{"compound": "amorphous Al2O3 on amorphous InGaZnO4", "system": "O atom (bonded to 1 O at 1.45 Å and 2 Zn at 2.15 to 2.17 Å; bonded to the added O; 5.4 Å into the amorphous InGaZnO4 from the interface) at interstitial O (charge 0; 5.3 Å into the amorphous InGaZnO4 from the interface) in a stack", "method": "HSE06", "remark": "one small model of the interface; includes a wider rearrangement of the stack", "ground-state IAO charge of O [e]": -0.61}
{"compound": "Al(CH3)2 adsorbed on Al-terminated RuAl(100) precovered with 2.5 acac per nm²", "system": "1.61 nm² cell, acac: acetylacetonate", "method": "RPBE//rev-vdW-DF2", "remark": "the same calculation in rev-vdW-DF2 missed its lab check on clean surfaces; the clean surface's cell may differ in width", "change in adsorption energy relative to the clean surface (positive = weaker binding) [eV]": 0.63}
{"compound": "AlN", "system": "C_Al, total spin moment of 1 μB in the -2 charge state and 0 μB in the -3 charge state, with a metastable structure in the -3 charge state", "method": "DD-r²SCAN", "remark": "it has rearranged away from the named sites; one charge is never the lowest (negative U)", "generalised configuration coordinate offset ΔQ between the -2 and -3 charge states [amu^½ Å]": 6.62, "largest atom displacement on changing charge state, -2/-3 [Å]": 1.37}
{"compound": "dimerized Si0.5Ge0.5(100)-(2×1) with all dimer atoms singly capped by chlorine", "system": "etch step (*Si)2GeCl2 + HCl(g) → (*Si)GeCl3 + *SiH (HCl breaking the Ge-Si back bond; once the site has reacted with 1 HCl), Ge center, neighbors before reaction Cl (2.17 Å), Cl (2.19 Å), Si (2.41 Å) and Si (2.43 Å), scission of the 2.43 Å bond, 1.22 nm² cell", "method": "r²SCAN+rVV10", "remark": "includes the strain of a crowded layer; its k-points omit Γ, so the gap may be too wide; one random arrangement of the alloy", "highest occupied level of the slab relative to the vacuum level before reaction [eV]": -6.32, "vacuum-aligned LUMO level of the starting slab [eV]": -4.85}
{"compound": "Ru2Si", "space_group": "Pnma", "system": "off-center O on Ru's site, the 4c Ru site whose nearest neighbor is Si at 2.44 Å", "method": "PBEsol", "remark": "not checked against measurements", "formation energy relative to the most stable O site in the extreme Ru-rich limit, where a native defect has zero formation energy [eV]": 0.78, "formation energy relative to the most stable O site in the extreme Si-rich limit, where a native defect has zero formation energy [eV]": 0.20, "E_f − E_f,min for O sites at mid-range chemical potentials [eV]": 0.45}
{"compound": "GaN(0001), with three Cl for every four top Ga atoms", "system": "reaction Ga* + Cl* + NH3(g) → Ga(NH2)* + HCl(g) at a top Ga atom (originally bonded to 3 N and 2 Cl), 1.05 nm² cell", "method": "rev-vdW-DF2//r²SCAN+rVV10", "remark": "not checked against measurements; the polar slab has an unscreened field", "reaction energy ΔE for taking up the ligand [eV]": 0.13}
{"compound": "V_Ga near the SiO2/GaN(1-100) interface", "system": "GaN side of interface 2, depth 4.3 Å, 4 N first neighbours", "method": "HSE06", "remark": "one site in one model; the defect moves or rebonds away from this site; this method missed its lab check", "effective U for charge state 0 [eV]": 0.46}
{"compound": "β-Si3N4(0001) with 6.0 NH2 and 6.0 NH per nm²", "system": "band of the C-H stretch of CH bonded to two C and Ru (the higher in wavenumber of 2 such; 2 modes per cell) at the reacting site after the step Ru(chd)(CO)3 → Ru(chd)(CO)2* + CO (chd = 1,3-cyclohexadiene), 1.5 nm² cell", "method": "r²SCAN+rVV10", "remark": "not checked against measurements; the product may have lower forms", "IR band intensity per simulation cell (electric field along the surface normal) [km/mol]": 18}